First-principles data

* ordered Ta1.5Nb1.5Sb in P4mm: DFT-r2SCAN density 10.83 g/cm³, energy above competing phases 149 meV/atom, cohesive energy 6.15 eV/atom, states at Fermi level 0.64 per eV per atom
* Ca5Au2Sb in I4/mcm, (001) face: DFT-r2SCAN work function 3.55 eV
* W2Pt4Cu in I4/mmm, (001) surface: DFT-r2SCAN work function 4.79 eV
* Ba2LuHfHO5 in Cmcm: DFT-r2SCAN volume 15.0 Å³/atom
* Mo3Ir in Pm-3n, (210) face: DFT-r2SCAN surface energy 2.98 J/m2
* potassium tetratungstate in P-3: r²SCAN+rVV10 bulk modulus 98 GPa
* Cu2PdPt2O5 in Cccm: DFT-r2SCAN largest atomic moment 0.58 μB, magnetisation 0.00 T, lead of parallel spins over the best other order -42.9 meV per magnetic atom
* CrMn in Pm-3m: DFT-r2SCAN mean energy of a set of vacancies 1.24 eV